First-principles data

Calculations on GaIn3P4 (P-43m, cubic) with LDA yield a shear modulus (Hill average) of 37.97 GPa, a Young's modulus (Hill average) of 97.47 GPa, an energy of mixing from InP and GaP in the F-43m structure of 16.66 meV/atom, a Poisson's ratio (Hill average) of 0.283, a Vickers hardness (empirical estimate) of 5.734 GPa and a longitudinal speed of sound in a polycrystal of 5.144 km/s. With PBEsol, we obtain for Cd4SSeTe2 (Cm, monoclinic) a shear modulus (Hill average) of 14.71 GPa, a Young's modulus (Hill average) of 39.98 GPa, a Poisson's ratio (Hill average) of 0.359, a longitudinal speed of sound in a polycrystal of 3.454 km/s, a transverse speed of sound in a polycrystal of 1.619 km/s and an elastic Debye temperature of 174.3 K. With PET-OMAD-S (machine-learned potential), we obtain for B3In2N5 (Imm2, orthorhombic) a shear modulus (Hill average) of 119.7 GPa, a Young's modulus (Hill average) of 307.6 GPa, a highest zone-centre vibration of the computed cell of 967.0 cm⁻¹, a Poisson's ratio (Hill average) of 0.284, a longitudinal speed of sound in a polycrystal of 8.007 km/s and a transverse speed of sound in a polycrystal of 4.394 km/s. With PET-MAD-S 1.6 (machine-learned potential), we obtain for Ge3MoSi3W2 (Cm, monoclinic) a shear modulus (Hill average) of 151.9 GPa, a Young's modulus (Hill average) of 358.1 GPa, a Poisson's ratio (Hill average) of 0.179, a longitudinal speed of sound in a polycrystal of 6.239 km/s, a transverse speed of sound in a polycrystal of 3.901 km/s and an elastic Debye temperature of 528.9 K. With PET-OMat-S (machine-learned potential), we obtain for B4HfTa (Immm, orthorhombic) a shear modulus (Hill average) of 227.8 GPa, a Young's modulus (Hill average) of 532.6 GPa, a highest zone-centre vibration of the computed cell of 800.6 cm⁻¹, an energy of mixing from HfB2 and TaB2 in the P6/mmm structure of -28.99 meV/atom, a Poisson's ratio (Hill average) of 0.169 and a longitudinal speed of sound in a polycrystal of 6.997 km/s. Calculations on Ga3AlN4 (C2/m) with SevenNet-l3i5 (machine-learned potential) yield a shear modulus (Hill average) of 95.59 GPa, a Young's modulus (Hill average) of 250.8 GPa, a Poisson's ratio (Hill average) of 0.312, a longitudinal speed of sound in a polycrystal of 7.376 km/s, a transverse speed of sound in a polycrystal of 3.856 km/s and an elastic Debye temperature of 607.8 K. Calculations on CoCuSb2Ti2 (R3m, rhombohedral) with MACE-MPA-0 (machine-learned potential) yield a shear modulus (Hill average) of 56.48 GPa, a Young's modulus (Hill average) of 146.6 GPa, an elastic constant C11 of 197.3 GPa, an elastic constant C12 of 82.69 GPa, an elastic constant C13 of 82.07 GPa and an elastic constant C33 of 200.7 GPa. Calculations on Bi2InSbTe6 (Pm, monoclinic) with MACE-MPA-0+D3(BJ) (machine-learned potential) yield a shear modulus (Hill average) of 15.35 GPa, a Young's modulus (Hill average) of 40.23 GPa and a Poisson's ratio (Hill average) of 0.310. Calculations on LaO8Si2Ta (I-4m2, tetragonal) with MACE-MPA-0 (machine-learned potential) yield a shear modulus (Hill average) of 68.92 GPa, a Young's modulus (Hill average) of 183.2 GPa, an elastic constant C11 of 314.2 GPa, an elastic constant C12 of 57.00 GPa, an elastic constant C13 of 123.6 GPa and an elastic constant C33 of 414.5 GPa. Calculations on TiTaGeSi3 (C2) with MACE-MPA-0 (machine-learned potential) yield a shear modulus (Hill average) of 121.6 GPa and a Young's modulus (Hill average) of 298.5 GPa. Calculations on CdS2Zn (P-4m2, tetragonal) with PET-OMat-S (machine-learned potential) yield a shear modulus (Hill average) of 24.69 GPa, a Young's modulus (Hill average) of 65.14 GPa, an energy of mixing from CdS and ZnS in the F-43m structure of 17.47 meV/atom, a Poisson's ratio (Hill average) of 0.319, a longitudinal speed of sound in a polycrystal of 4.616 km/s and a transverse speed of sound in a polycrystal of 2.379 km/s. With CHGNet 0.3.0 (machine-learned potential), we obtain for magnesia a shear modulus (Hill average) of 78.24 GPa, a Young's modulus (Hill average) of 194.7 GPa, an elastic constant C11 of 214.7 GPa, an elastic constant C12 of 82.88 GPa, an elastic constant C44 of 87.74 GPa and a Poisson's ratio (Hill average) of 0.244. Experiment gives it a shear modulus of 131 GPa, a Young's modulus of 315 GPa (ceramic, 298 K, typical value), a C11 of 289.2 GPa (rock-salt, single crystal, 293 K), a C12 of 91 GPa (rock-salt), a C44 of 148 GPa (periclase, single crystal, 298 K) and a Poisson's ratio of 0.18 (rock salt, 293 K). With PET-MAD-S 1.6 (machine-learned potential), we obtain for C2Ge2PbSi3 (Pm, monoclinic) (remark: doubtful: it relaxed to a cell whose proportions differ from the given one's by over 8%) a shear modulus (Hill average) of 34.86 GPa, a Young's modulus (Hill average) of 92.57 GPa, a highest zone-centre vibration of the computed cell of 834.2 cm⁻¹, a Poisson's ratio (Hill average) of 0.328, a longitudinal speed of sound in a polycrystal of 4.926 km/s and a transverse speed of sound in a polycrystal of 2.493 km/s. With PBE, we obtain for BO2SSc (Cc, monoclinic) a shear modulus (Hill average) of 46.29 GPa, a Young's modulus (Hill average) of 122.1 GPa, a highest zone-centre vibration of the computed cell of 1232 cm⁻¹, a Poisson's ratio (Hill average) of 0.319, a longitudinal speed of sound in a polycrystal of 7.447 km/s and a transverse speed of sound in a polycrystal of 3.841 km/s. With PET-OMAD-S (machine-learned potential), we obtain for CGe3 (R3m, rhombohedral) a shear modulus (Hill average) of 43.66 GPa, a Young's modulus (Hill average) of 113.7 GPa, an elastic constant C11 of 153.2 GPa, an elastic constant C12 of 53.78 GPa, an elastic constant C13 of 62.46 GPa and an elastic constant C33 of 206.1 GPa. Calculations on In7As6Sb (I-4m2) with PET-OMAD-S+D3(BJ) (machine-learned potential) yield a shear modulus (Hill average) of 23.99 GPa, a Young's modulus (Hill average) of 63.13 GPa, an elastic constant C11 of 94.43 GPa, an elastic constant C12 of 29.79 GPa, an elastic constant C13 of 47.13 GPa and an elastic constant C33 of 76.17 GPa.